First-principles data

Task: estimate the MS2 result for GeSi5C5Sn (R3) (ε_biax = -1% in the (0001) plane) (remark: doubtful).
Answer: conduction-band effective mass 0.36 mₑ

Task: estimate the DFT-PBE result for Al2GaAs2P (Cm) (uniaxial strain ε = +2.4% along [100]).
Answer: conduction-band effective mass 0.35 mₑ

Task: estimate the PBE+D3(BJ) result for beta-sodium disulfide (P6_3/mmc) (ε_biax = +2% in the (0001) plane).
Answer: conduction-band effective mass 0.58 mₑ

Task: estimate the DFT-PBEsol result for LiCSe2 (P2_1/c).
Answer: conduction-band effective mass 0.61 mₑ

Q: What does DFT-PBE give for W2MoO9 (P-3m1) (+0.8% uniaxial strain along [0001]) (remark: doubtful: the gap is so narrow that the bands may be inverted)?
A: The conduction-band effective mass is 0.21 mₑ.

Q: What does DFT (LDA) give for ordered Sn0.25Si0.75C (Amm2)?
A: The conduction-band effective mass is 0.29 mₑ.

Task: estimate the DFT-PBEsol result for SnZnMgO4 (Imma) (pressure: 3 GPa).
Answer: conduction-band effective mass 0.28 mₑ

Task: estimate the DFT-PBEsol result for ordered Mg0.125Zn0.875S0.75Se0.25 (P3m1) (ε_biax = +1.5% in the (0001) plane).
Answer: conduction-band effective mass 0.15 mₑ

Task: estimate the rev-vdW-DF2 result for ordered GeS0.25Se0.625Te0.125 (Pm) (uniaxial strain ε = +1% along [100]) (remark: doubtful: the result may have an error that comes from the set-up or the analysis).
Answer: conduction-band effective mass 0.27 mₑ

Task: estimate the WC result for zircon-type ZrSiO4 (uniaxial strain ε = -0.75% along [001]) (remark: doubtful).
Answer: conduction-band effective mass 2.77 mₑ

Task: estimate the GLLB-SC result for Li4NCl (R-3m) (remark: doubtful).
Answer: conduction-band effective mass 0.49 mₑ

Q: What does DFT-PBE give for InYAlN3 (Cm)?
A: The conduction-band effective mass is 0.21 mₑ.

Q: What does PW91 give for a sheet of In3AlGa2Se6 (+1.2% biaxial strain in its plane)?
A: The conduction-band effective mass is 0.18 mₑ.

Task: estimate the DFT-r2SCAN result for tetragonal PbTiO3 (P4mm) (-1.2% biaxial strain in the (110) plane) (remark: doubtful).
Answer: conduction-band effective mass 0.95 mₑ

Task: estimate the GFN1-xTB (tight binding) result for ordered Ge0.5Si2.5N4 (Pm) (ε_biax = +1.5% in the (001) plane).
Answer: conduction-band effective mass 0.96 mₑ

Q: What does r2SCAN+rVV10 give for TaOCl3 (P4_2/mnm) (pressure: 1.5 GPa)?
A: The conduction-band effective mass is 1.04 mₑ.